Calculated properties

ωB97M-V//r2SCAN+rVV10 gives the reaction O-H* + MoO2Cl2 → O-MoO2Cl* + HCl at a full inhibitor layer of CF3COOH (bound by CF3COOH + OH* → C2O2F3* + H2O; 3.4 per nm²), less one molecule per cell, on amorphous SiO2 with 4.1 OH per 100 Å² of surface (1.45 nm² cell) (remark: not checked against measurements; one patch of a glass that a learned potential made; the slab has a lower form) an apparent barrier (transition state vs. separated reactants) of 0.34 eV, an activation barrier from the adsorbed state of 1.09 eV, an E(adsorbed products) − E(separated reactants) of -0.35 eV and an overall energy change of reaction from isolated reactants to isolated products of 0.01 eV.
r2SCAN ΔSCF on r2SCAN+rVV10 geometries gives a C atom (bonded to 2 C and N, and to Rh of the surface) of intact adsorbed aniline on pristine Rh(111) (coverage 1.01 per nm²) (remark: not checked against measurements) a core-level C 1s binding-energy shift (relative to C bonded to N and 2 C in gaseous aniline, after adding the adsorbate-free surface's work function) of -0.49 eV, an initial-state part of the C 1s shift (relative to C bonded to N and 2 C in gaseous aniline, after adding the adsorbate-free surface's work function) of 2.49 eV and a final-state (screening) part of the C 1s shift (relative to C bonded to N and 2 C in gaseous aniline, after adding the adsorbate-free surface's work function) of -2.98 eV.
r2SCAN-D4//ωB97X-D3(BJ) gives the gas-phase dissociative ionization e⁻ + CFClBr → CFBr⁺ + Cl + 2 e⁻ (remark: not checked against measurements) a minimum energy thermochemically required for the reaction at 0 K of 12.42 eV.
scalar-relativistic r2SCAN gives a neutral In atom interacting with a neutral Ir atom in vacuum (lowest electronic state found, classical scattering by the repulsive part of the potential, In striking Ir at rest, by laboratory energy) (remark: not checked against measurements) a nuclear stopping cross section at 160 eV of 413 eV Å², a nuclear stopping cross section at 479 eV of 816 eV Å², a nuclear stopping cross section at 1597 eV of 1570 eV Å² and a nuclear stopping cross section at 4792 eV of 2670 eV Å².
optB88-vdW//rev-vdW-DF2 predicts that the elementary step CH3C(CH)CHC(CH3)CH2O* + * → CH3C(C)CHC(CH3)CH2O* + H* on Ru(10-11) (remark: the same calculation in rev-vdW-DF2 missed its lab check) has an activation energy from the adsorbed reactant of 0.41 eV.
transition-state theory on RPBE-D3(0) on r2SCAN+rVV10 geometries gives one Ar atom on free-standing pristine monolayer InSe (remark: not checked against measurements; rough, by a factor of ten or more; no tunnelling) a log10 of the number of permeation-barrier crossings per pore per second from feed gas at 1 bar and 25 °C of -84.2 and a log10 of the number of permeation-barrier crossings per pore per second from feed gas at 1 bar and 400 °C of -34.0.
r2SCAN meta-GGA gives antipolar o-Hf0.5Zr0.5O2 (Pbca) with 3.12% of cation sites occupied by Sc and 3.12% by Ta (stress-free, one quasi-random Hf15Zr15ScTaO64 cell) (remark: not checked against measurements) a relative energy (polar Pca2_1 phase = 0) of -12.8 meV per formula unit.
r2SCAN + defect scattering theory predicts that off-center F on the Ni site in nickel monosilicide (space group Pnma, #62) (remark: not checked against measurements) has an isotropic average of the dilute-limit defect resistivity per at.% of 17.7 μΩ cm per at.%, a specific residual resistivity along the a axis (dilute limit) of 13.0 μΩ cm per at.%, a b-axis residual resistivity per atomic percent in the dilute limit of 18.1 μΩ cm per at.% and a residual resistivity increase per at.% of defects along [001], dilute limit of 22.0 μΩ cm per at.%.
DD-RSH-CAM gives a Cr dopant on an Y site in YAl3N4 (space group Cm, #8) (an ordered alloy) (remark: this method missed its lab check on levels) a ZPL position for hole capture by a center of charge 0 of 2.17 eV, a reorganization energy for hole capture by the q = 0 defect of 0.93 eV, an average phonon energy ⟨ħω⟩ for hole trapping at a defect of charge 0 of 80 meV, a HR factor S, lower limit (h⁺ capture, charge state 0) of 11.7, a classical activation energy for non-radiative capture of a hole by the defect with charge 0 of 0.41 eV and a peak photon energy emitted if hole capture by the 0 charge state is radiative of 1.24 eV.
RPBE gives the Σ5 (310)[001] symmetric tilt grain boundary in bcc Nb (remark: not checked against measurements) a separation work of 3.10 J m-2.
HSE06 hybrid DFT gives interstitial H in amorphous In-Ga-Zn oxide (In:Ga:Zn = 2:1:1) (mean over samples, Fermi level at the conduction band minimum, against ½H2) (remark: a learned potential made the glass; the activation energy is too high, to judge by measurements) an E_f + E_m (lowest formation energy, long-range migration barrier), q = +1 of 0.11 eV.
DFT (PBEsol) gives anatase TiO2 with 1 Ga for Ti and 1 P for Ti in 8 formula units (lowest arrangement found, stress-free, space group P1, the ideal anatase cell's axes a ≤ b, single domain at 0 K and fixed strain) (remark: the same calculation in r2SCAN+rVV10 missed its lab check; the cell is polar, so this may be a frozen ferroelectric's response) a differential permittivity along b averaged over fields from −1 to +1 MV/cm of 37.8, a change in b-axis polarization from 0 to 1 MV/cm, for the stiffer sign of the field of 3.23 μC/cm², a stored energy density ∫E dP from 0 to 1 MV/cm along b, on the stiffer side of the P–E curve of 1.61 J/cm³, a b-axis polarization induced by a 1 MV/cm field of the softer polarity of 3.29 μC/cm² and a stored energy density ∫E dP from 0 to 1 MV/cm along b, on the softer side of the P–E curve of 1.65 J/cm³.